When RbCaAs [P4/nmm] (temperature: 300) is calculated with r²SCAN, the largest principal value of the r2SCAN BTE lattice thermal conductivity tensor at 300 K is 1.99 W m⁻¹ K⁻¹, the isotopically pure average lattice thermal conductivity at 300 K (r2SCAN, BTE) is 1.64 W m⁻¹ K⁻¹, the τ_4ph⁻¹/τ_tot⁻¹ for heat-carrying modes (r2SCAN-BTE, T = 300 K) is 18 % and the cutoff MFP giving half of the total lattice thermal conductivity at 300 K by the BTE with the r2SCAN meta-GGA is 4.6 nm.
We ran r²SCAN on LiCu2TaS4 [P-42m] (temperature: 300) and found that its largest principal value of the r2SCAN BTE lattice thermal conductivity tensor at 300 K is 6.63 W m⁻¹ K⁻¹, its isotopically pure average lattice thermal conductivity at 300 K (r2SCAN, BTE) is 5.09 W m⁻¹ K⁻¹, its τ_4ph⁻¹/τ_tot⁻¹ for heat-carrying modes (r2SCAN-BTE, T = 300 K) is 12 % and its cutoff MFP giving half of the total lattice thermal conductivity at 300 K by the BTE with the r2SCAN meta-GGA is 73.4 nm.
When CsBaI3 [Pnma] (temperature: 300) is calculated with r2SCAN+rVV10, the largest principal value of the r2SCAN BTE lattice thermal conductivity tensor at 300 K is 0.52 W m⁻¹ K⁻¹, the 300 K lattice thermal conductivity (LTC) in the lowest-κ direction from r2SCAN Boltzmann transport calculations is 0.47 W m⁻¹ K⁻¹, the lattice thermal conductivity anisotropy ratio κ_max/κ_min at 300 K (BTE, r2SCAN) is 1.11, the isotopically pure average lattice thermal conductivity at 300 K (r2SCAN, BTE) is 0.49 W m⁻¹ K⁻¹, the mean phonon Γ/ω (r2SCAN+vdW, 300 K) is 3.9 % and the relative coherence contribution to the lattice thermal conductivity at 300 K (dispersion-corrected r2SCAN) is 25 %.
When CuZn2GaTe4 [I-42m] (temperature: 300) is calculated with r²SCAN, the largest principal value of the r2SCAN BTE lattice thermal conductivity tensor at 300 K is 12.22 W m⁻¹ K⁻¹, the isotopically pure average lattice thermal conductivity at 300 K (r2SCAN, BTE) is 12.48 W m⁻¹ K⁻¹, the τ_4ph⁻¹/τ_tot⁻¹ for heat-carrying modes (r2SCAN-BTE, T = 300 K) is 16 % and the cutoff MFP giving half of the total lattice thermal conductivity at 300 K by the BTE with the r2SCAN meta-GGA is 177.1 nm.
When MgCrO4 (magnesium chromate) [Cmcm] (temperature: 300) is calculated with r²SCAN, the largest principal value of the r2SCAN BTE lattice thermal conductivity tensor at 300 K is 13.62 W m⁻¹ K⁻¹, the 300 K lattice thermal conductivity (LTC) in the lowest-κ direction from r2SCAN Boltzmann transport calculations is 7.41 W m⁻¹ K⁻¹, the lattice thermal conductivity anisotropy ratio κ_max/κ_min at 300 K (BTE, r2SCAN) is 1.84, the isotopically pure average lattice thermal conductivity at 300 K (r2SCAN, BTE) is 9.86 W m⁻¹ K⁻¹, the mean ratio of phonon line width to phonon frequency at 300 K (DFT-BTE, r2SCAN) is 1.5 % and the ratio of coherence conductivity κc to total lattice thermal conductivity κL at 300 K (BTE with the r2SCAN functional) is 3 %.